At the r2SCAN+rVV10 on rev-vdW-DF2 geometries level, an ordered monolayer of the thiol C8H18S (R-SH → RS* + H*, R = octyl, H* on a surface anion) on bare rutile TiO2(110) (5.23 molecules per nm², 2 per cell) (remark: not checked against measurements; sensitive to the slab's thickness; not every molecule is bonded to the surface; protons moved, so the layer isn't quite the equation's product) shows a monolayer formation energy per molecule from the uncoated substrate and the vapor (negative values favorable) of -1.27 eV.
According to r2SCAN+rVV10//rev-vdW-DF2, the reaction Ir(MeCp)(chd)(g) + 3/16 chd(g) → Ir(s) + cyclo[C(CH2)CHCHCHCH](g) + C6H6(g) + 9/8 CH4(g) (chd: 1,3-cyclohexadiene) (remark: this method missed its lab check, putting depositions too far uphill) has a reaction energy from total electronic energies of -0.48 eV, a reaction free energy at 200 °C with each gas at 1 bar of -2.07 eV, a reaction free energy at 300 °C with each gas at 1 bar of -2.37 eV and a reaction free energy at 400 °C with each gas at 1 bar of -2.67 eV.
At the rev-vdW-DF2 level, the Langmuir–Hinshelwood step cyclo[C(CHCH)CHCHCHCH](a) + O(a) → cyclo[C(CHC)CHCHCHCH](a) + OH(a) over Ru(0001) shows a stretched C-H bond length in the TS geometry (bond breaking) of 1.49 Å, a forming H-O bond distance at the TS of 1.27 Å, an abs(ν_imag) at the TS, rigid slab of 1633 cm⁻¹, a q_Bader(ads) at the TS of -1.44 e and an E_ZPE(TS) − E_ZPE(IS) of -0.14 eV.
According to transition-state theory on r2SCAN+rVV10, the reaction P-O + H2 → P-H + H-O of one molecule with one P-O bond in borophosphosilicate glass with three B and two P to 14 Si (modelled as Si28B6P4O75) (at one 1.56 Å bond picked as typical, with the attacked P bonded to 4 O, and the leaving O to 1 P and 1 Si at an angle of 147° to the bond) (remark: not checked against measurements; the glass is a bond-switching model; the highest of 2 saddles; the H passes by way of another atom; a higher saddle may lie on the way; no tunnelling or back reaction) has a pre-exponential factor including the ZPE term at 900 °C (log10 of the value in s⁻¹) of 8.7.
At the r2SCAN+rVV10//rev-vdW-DF2 level, O₃ on CH₂CHCH₂/Rh(111) at a precoverage of 3.0 CH₂CHCH₂/nm² (1.01 nm² cell) (remark: the same calculation in rev-vdW-DF2 missed its lab check on clean surfaces; the energy of spin polarization is rev-vdW-DF2's; includes a transfer of charge that depends on the cell, and is probably overstated; an adsorbed state may be short-lived; only a state on top of the layer, and a chemisorbed one may have been missed; it may split as it lands; the slab's lower magnetic state isn't used) shows a chemisorption or physisorption energy (negative if bound) of -0.91 eV.
At the HSE06 hybrid DFT level, a near-interface Si dangling bond backed by three N, Si₃N₄ on the polar faces of Al₀.₂₅Ga₀.₇₅N (1.0 Å into the amorphous Si3N4 from interface 2, the N face, (000-1), of Al0.25Ga0.75N against Si3N4, total charge +1, reaction: Si-H + H on an anion → bare Si + H2) (remark: one path at one site in one model; the bonds that change differ from those named; not checked against measurements) shows an EIS relative to isolated DB⁰ + H₂(g) + h⁺ at the Al₀.₂₅Ga₀.₇₅N VBM of -4.55 eV and a transition state energy (ETS) with respect to the isolated neutral DB, gaseous H₂ and a hole at the Al₀.₂₅Ga₀.₇₅N valence band edge of -2.69 eV.
According to ωB97X-D3(BJ), gaseous N2O⁻ (doublet, anion of: nitrous oxide) (remark: the ion is at best metastable) has a R_N–N of 1.182 Å, an internuclear distance of the N–O bond of 1.299 Å and a N-N-O angle of 133 degrees.
According to r2SCAN meta-GGA, a complex of a silicon atom occupying an indium lattice site and an interstitial hydrogen atom in CuAu-type GaInAs₂ (an ordered alloy, in its lowest form at each charge) (remark: the pair may not be bound; not checked against measurements) has a charge-state transition level (0/2+) referenced to the VBM of 0.12 eV, a ∂(ε(+2/0) − E_VBM)/∂P of -48 meV/GPa and a d(EC − ET)/dp, +2/0 level of 144 meV/GPa.
At the r2SCAN+rVV10 level, F adatom on clean TiN(100) (coverage 0.86 per nm²) shows a deformation energy of the substrate of 0.65 eV, an interaction energy of the deformed adsorbate and surface of -6.21 eV, a dispersion component of the adsorption energy from the nonlocal correlation functional of -0.05 eV, a change in zero-point energy upon adsorption of 0.05 eV and a harmonic wavenumber of the highest-frequency adsorbate mode of 609 cm⁻¹.
According to rev-vdW-DF2, the reaction MoOCl4(g) + 2 CH3CH2OH(g) → Mo(s) + 2 CH3CHO(g) + 1/2 O2(g) + 4 HCl(g) (remark: this method missed its lab check, putting depositions too far uphill) has a reaction energy from total electronic energies of 4.98 eV, a reaction free energy at 200 °C with each gas at 1 bar of 2.08 eV, a reaction free energy at 300 °C with each gas at 1 bar of 1.59 eV and a reaction free energy at 400 °C with each gas at 1 bar of 1.10 eV.
At the PBEsol at r2SCAN's lattice level, Be on Ga's site next to S on O's site in beta-Ga2O3 (C2/m) (charge +3, at a 6-fold site of Ga and a 4-fold site of O, C1 but nearly Cs symmetry) (remark: the structure may be metastable in r2SCAN) shows a mean S–O distance (defect S to 2 O neighbours) of 1.586 Å and a smallest bond length r(Be–O) at the defect centre of 1.586 Å.
At the optB88-vdW//r2SCAN+rVV10 level, the reaction O-H* + MoO2Br2 → O-MoOBr2(OH)* on amorphous WO3 with 4.1 OH per nm² (a model of tungsten's native oxide) (1.46 nm² cell) (remark: not checked against measurements; includes a surface proton's move; one patch of a glass that a learned potential made) shows a reaction energy before product desorption, relative to the separated reactants, with the surface annealed of -0.65 eV.
According to LAK on r2SCAN geometries, an O atom (bonded to 2 Ga and 2 Zn at 1.87 to 2.25 Å) in amorphous In-Ga-Zn oxide (In:Ga:Zn = 1:1:4) (defect-free, quenched sample 4) (remark: such values missed their lab check; a learned potential made the glass; the sign means little, as η is near 1) has a ¹⁷O C_Q of 2.29 MHz.
At the r2SCAN meta-GGA level, F on O's site next to Ga on Sn's site in rutile SnO2 (P42/mnm) (charge 0, atom: O with 1 Ga at 2.00 Å and 2 Sn at 2.05 to 2.06 Å, 2.0 Å from the defect) shows a net Bader charge on O in the ground state of -1.28 e and a shift in the QTAIM atomic charge of O from its value in the defect-free crystal of 0.01 e.
At the TASK on r2SCAN+rVV10 geometries level, an MFM capacitor of tetragonal (P4mm) KNbO₃ (001) with its TiN(001) top and bottom electrodes shorted (17 cation planes thick, ending in KO, rock-salt TiN strained to fit the film, abrupt single-domain model, polarity named as it started) (remark: the same calculation in HSE06 missed its lab check; the electrode is strained by up to 6.0%; the film lost most of its polarization as it relaxed; carriers spilled into the film in r2SCAN+rVV10, so barriers and fields reflect a pinned band edge, not the interface; rough, as the potential in the film isn't linear) shows an electron Schottky barrier height with polarization pointing away from the interface of -0.46 eV, an electron barrier height for polarization directed toward the interface of -0.44 eV, an EF − EV at the interface that the polarisation points away from of 2.87 eV and a hole Schottky barrier height with polarization pointing toward the interface of 2.85 eV.
At the r2SCAN-D4//ωB97X-D3(BJ) level, the gas-phase dissociative electron attachment e⁻ + BMe2(NH2) → BMe2⁻ + NH2 (remark: not checked against measurements) shows a thermochemical reaction threshold ΔE(0 K) of 5.64 eV.
According to r2SCAN+rVV10, adsorbed CF₃ on unpassivated Si(100) with a p(2×2) buckled-dimer reconstruction (coverage 0.85 per nm², reacted: split into CF2 (on Si) and F (on Si), 1 C-F bond opened) (remark: this method missed its lab check; other products may be lower) has a reactive adsorption energy relative to the gas-phase molecule (negative = exothermic) of -4.14 eV.
At the r2SCAN meta-GGA level, the asymmetric 51.7° grain boundary (6 -8 5)/(2 0 -1) (Σ25) in fluorite NiSi2 shows an excess volume per area, ΔV/A of 0.34 Å, a minimum Si–Si separation of 2.33 Å, a nearest-neighbour Si–Ni spacing (minimum) of 2.19 Å and a minimum Ni–Ni separation of 2.49 Å.
According to PBEsol on r2SCAN geometries, substitutional Mg on the Ru sublattice at an anti-phase boundary on (112) in RuAl (ruthenium aluminide) (Pm3̄m) (with a shift of 1/2[11-1], after sliding sideways from the ideal structure) (remark: not checked against measurements) has an E_seg at the site nearest the fault plane, negative for binding of -0.351 eV.
At the r2SCAN+rVV10 level, polar orthorhombic (Pca21) HfO2 with Gd on 12.5% of the cation sites and compensating vacancies on 3.12% of the O sites ((111) film at +2% biaxial strain, one quasi-random Hf28Gd4O62 cell) (remark: not checked against measurements) shows a tr(ε^S)/3 (static, relative) of 26.8, an out-of-plane static dielectric constant at fixed strain of 26.8, a one third of the trace of the optical dielectric tensor of 4.61, an εa at fixed strain (static, long axis) of 21.3, a b-axis static k value at fixed strain of 26.8 and a static dielectric constant along the polar c axis at fixed strain of 32.2.
At the a collision-limit estimate on ωB97M-V//PBE0-D3(BJ) with Lindemann falloff level, the gas-phase reaction PF3 → PF2 + F (remark: not checked against measurements) shows a decadic logarithm of the maximum rate coefficient in s⁻¹ at 300 °C in 100 Pa of N₂ of -36.2.
At the RPBE//rev-vdW-DF2 level, PtO/Pt(111) (remark: the same calculation in rev-vdW-DF2 missed its lab check on binding energies) shows an adsorption free energy in the harmonic approximation at 200 °C and 10 Pa of -1.95 eV, an adsorption free energy in the harmonic approximation at 300 °C and 10 Pa of -1.69 eV and an adsorption free energy in the harmonic approximation at 400 °C and 10 Pa of -1.44 eV.
According to HSE06 hybrid DFT, a complex of a carbon interstitial and an interstitial hydrogen atom in cubic diamond (carbon) (charge 0, spin 1/2, about Cs symmetry, nucleus: C with 4 C at 1.42 to 1.61 Å, 1.42 Å from the atom with the most spin) has a smallest-magnitude principal value of the ¹³C hyperfine tensor of -23.7 MHz, an intermediate-magnitude principal value of the ¹³C hyperfine tensor of -26.0 MHz, a ¹³C hyperfine tensor eigenvalue with the largest absolute value of -29.2 MHz and a core-polarization contribution to the ¹³C isotropic hyperfine coupling constant of 3.45 MHz.
According to rev-vdW-DF2//r2SCAN+rVV10, the reaction Zn* + 2 Cl* + 2 C2H6(g) → Zn vacancy + Zn(C2H5)2(g) + 2 HCl(g) at a top Zn atom (originally bonded to 4 Cl) on δ-phase ZnCl₂(100) (1.82 nm² cell) (remark: r2SCAN+rVV10 missed its lab check on which materials etch) has an overall reaction energy per atom removed of 5.33 eV.